[SCAN] Pd₉Al₂Sn [P3̄m1, #164] (remark: doubtful: it includes the strain energy of another functional's geometry): enthalpy of mixing ΔH_mix from the Pm3̄m end members Pd₃Sn and Pd₃Al = 14.71 meV atom⁻¹